CCSD(T)//ωB97X-D3(BJ) predicts that the gas-phase ligand exchange WOCl4 + SiH2I2 → WOCl3I + SiH2ClI (remark: not checked against measurements; its basis overbinds saddles with such heavy atoms, so the barrier is probably too low) has a singlet TS enthalpy relative to isolated reactants (T = 298 K) of 69.0 kJ/mol.
RPBE//PBE0-D3(BJ) predicts that the gas-phase reaction Al(C2H5)2(acac) → AlH(C2H5)(acac) + C2H4 (acac: acetylacetonate) (remark: the same calculation in ωB97M-V missed its lab check on main-group barriers) has an enthalpy of activation at 298 K for a single step of 205.5 kJ/mol.
ωB97M(2)//PBE0-D3(BJ) gives the gas-phase reaction GeH3(nPr) → GeH2 + C3H8 (remark: the same calculation in ωB97M-V missed its lab check) a ΔH‡ (298 K), one step of 253.2 kJ/mol.
PW6B95-D3(BJ)//ωB97X-D3(BJ) gives the gas-phase reaction Hf(CH3)2Cp2 + SiH(OSiH3)3 → Hf(Si(OSiH3)3)(CH3)2Cp + CpH (second reactant: a molecular model of a hydride; surface modeled: silica) (remark: not checked against measurements; the saddle lies below the separated products) a singlet TS enthalpy relative to isolated reactants (T = 298 K) of 206.5 kJ/mol.
PBE0-D3(BJ) predicts that the gas-phase reaction TeHEt → Te + C2H6 (remark: not checked against measurements; the products need a change of spin) has a ΔH‡ (298 K), one step of 156.6 kJ/mol and a ΔS‡ (298 K, 1 bar), one step of -3 J/(mol K).
ωB97M-V//PBE0-D3(BJ) gives the gas-phase reaction Ta(nPr)F4 → TaHF4 + propene (remark: not checked against measurements; the saddle lies below the separated products) a ΔH‡ (298 K), one step of 124.5 kJ/mol, a Gibbs free energy of activation at 298 K and 1 bar (one step) of 128 kJ/mol, a Gibbs free energy of activation at 500 K and 1 bar (one step) of 130 kJ/mol and a Gibbs free energy of activation at 700 K and 1 bar (one step) of 132 kJ/mol.
PBE0-D3(BJ)//ωB97X-D3(BJ) gives the gas-phase silylation TaBr5 + SiH4 → Ta(SiH3)Br4 + HBr (remark: not checked against measurements) a singlet TS enthalpy relative to isolated reactants (T = 298 K) of 117.9 kJ/mol.
CCSD(T)//PBE0-D3(BJ) gives the gas-phase reaction HfEt4 + H2S → HfEt3(SH) + C2H6 (remark: not checked against measurements; the barrier from the reactants' complex may be much higher) a single-step enthalpy of the transition state relative to separated reactants at 298 K of 7.4 kJ/mol.
ωB97M-V//ωB97X-D3(BJ) predicts that the gas-phase reaction MoCl5 + Si(NH2)(OSiH3)3 → Mo(NHSi(OSiH3)3)Cl4 + HCl (second reactant: a molecular model of an amino group on oxide; surface modeled: silicon oxynitride) (remark: not checked against measurements) has a ΔH‡ (298 K, doublet path, vs. separated reactants) of 5.4 kJ/mol.
r2SCAN-D4//PBE0-D3(BJ) gives the gas-phase reaction TaF5 + H2O → TaF4(OH) + HF (remark: not checked against measurements; the saddle lies below the separated products; the barrier from the reactants' complex may be much higher) a single-step enthalpy of the transition state relative to separated reactants at 298 K of -5.0 kJ/mol.
PBE0-D3(BJ) predicts that the gas-phase reaction InH2(NiPr2) → InH2(NHiPr) + propene (remark: not checked against measurements) has a ΔH‡ (298 K), one step of 253.4 kJ/mol and a ΔS‡ (298 K, 1 bar), one step of 6 J/(mol K).
ωB97M(2)//PBE0-D3(BJ) predicts that the gas-phase reaction Al(C2H5)2(dmap) → AlH(C2H5)(dmap) + C2H4 (dmap: 1-dimethylamino-2-propoxide) (remark: the same calculation in ωB97M-V missed its lab check on main-group barriers) has an enthalpy of activation at 298 K for a single step of 208.8 kJ/mol.
PBE0-D3(BJ)//ωB97X-D3(BJ) predicts that the gas-phase reaction Si(OCH3)3(CH2CH2CH3) + Si(OH)(CH3)(OSiH3)2 → Si(CH3)(OSiH3)2(OSi(OCH3)2(CH2CH2CH3)) + CH3OH (second reactant: a molecular model of a silanol beside a methyl; surface modeled: a low-k organosilicate) (remark: not checked against measurements) has a singlet TS enthalpy relative to isolated reactants (T = 298 K) of 48.1 kJ/mol.
CCSD(T)//PBE0-D3(BJ) predicts that the gas-phase reaction Si(NiPr2)(OMe)3 → SiH(OMe)3 + iPrN=CMe2 (remark: not checked against measurements) has a ΔH‡ (298 K), one step of 291.5 kJ/mol.
CCSD(T)//PBE0-D3(BJ) gives the gas-phase reaction GeCl3(NEt2) → GeHCl3 + EtN=CHMe (remark: not checked against measurements) a ΔH‡ (298 K), one step of 280.4 kJ/mol.
r2SCAN-D4//ωB97X-D3(BJ) gives the gas-phase reaction Hf(CH3)2Cp2 + SiF(OSiH3)3 → Hf(CH3)Cp2F + Si(CH3)(OSiH3)3 (second reactant: a molecular model of a fluoride; surface modeled: silica) (remark: not checked against measurements) a singlet TS enthalpy relative to isolated reactants (T = 298 K) of 79.5 kJ/mol.
ωB97M-V//ωB97X-D3(BJ) gives the gas-phase abstraction WH2Cp2 + CH3 → WHCp2 + CH4 (remark: this method missed its lab check on activation energies; strong spin-orbit coupling is left out) a ΔH‡ (298 K, doublet path, vs. separated reactants) of 9.2 kJ/mol.
ωB97M-V//PBE0-D3(BJ) gives the gas-phase reaction GeMe3(vinyl) → GeHMe3 + C2H2 (remark: not checked against measurements) a ΔH‡ (298 K), one step of 354.4 kJ/mol, a Gibbs free energy of activation at 298 K and 1 bar (one step) of 354 kJ/mol, a Gibbs free energy of activation at 500 K and 1 bar (one step) of 353 kJ/mol and a Gibbs free energy of activation at 700 K and 1 bar (one step) of 353 kJ/mol.
CCSD(T)//PBE0-D3(BJ) predicts that the gas-phase reaction Zn(NHtBu)2 → Zn(NH2)(NHtBu) + Me2C=CH2 (remark: not checked against measurements) has a ΔH‡ (298 K), one step of 271.6 kJ/mol.
CCSD(T)//PBE0-D3(BJ) gives the gas-phase reaction As(NMe2)3 + H2O → As(NMe2)2(OH) + HNMe2 (remark: not checked against measurements; the barrier from the reactants' complex may be much higher) a single-step enthalpy of the transition state relative to separated reactants at 298 K of 76.0 kJ/mol.
CCSD(T)//PBE0-D3(BJ) gives the gas-phase reaction SiH3N(C(CH3)(NCH3))(CH3) → SiHN(C(CH3)(NCH3))(CH3) + H2 (remark: the same calculation in ωB97M-V missed its lab check on main-group barriers) an enthalpy of activation at 298 K for a single step of 240.8 kJ/mol.
ωB97M(2)//PBE0-D3(BJ) predicts that the gas-phase reaction Ti(C5Me5)(OMe)3 + HF → Ti(C5Me5)F(OMe)2 + MeOH (remark: not checked against measurements; the reactants first form a complex; the barrier from the reactants' complex may be much higher) has a single-step enthalpy of the transition state relative to separated reactants at 298 K of -26.6 kJ/mol.
PBE0-D3(BJ)//ωB97X-D3(BJ) gives the gas-phase reaction HN(CH3)2 + SiH(OSiH3)3 → H2 + Si(OSiH3)3(N(CH3)2) (second reactant: a molecular model of a hydride; surface modeled: silica) (remark: not checked against measurements) a singlet TS enthalpy relative to isolated reactants (T = 298 K) of 90.6 kJ/mol.
CCSD(T)//ωB97X-D3(BJ) gives the reaction of VOCl₃ with SiH₄ to form VO(SiH₃)Cl₂ and HCl in the gas phase (remark: not checked against measurements; its basis overbinds saddles with such heavy atoms, so the barrier is probably too low) a singlet TS enthalpy relative to isolated reactants (T = 298 K) of 153.3 kJ/mol.